First-principles data

## Rh(CH<sub>2</sub>CHCH<sub>2</sub>)<sub>2</sub>(CH<sub>2</sub>CHCH)/Rh(100)
rev-vdW-DF2 results
remark: a bond is so stretched that an adsorbate may be little more than its pieces; some starts fell apart, so it may be short-lived
shortest bond between an Rh atom of the adsorbate and an Rh atom of the surface: 2.58 angstrom
shortest C–Rh bond length between adsorbate and surface: 2.04 angstrom
largest C-C bond length inside the adsorbate: 1.47 angstrom
r<sub>max</sub>(Rh–C), adsorbate-internal bonds: 2.10 angstrom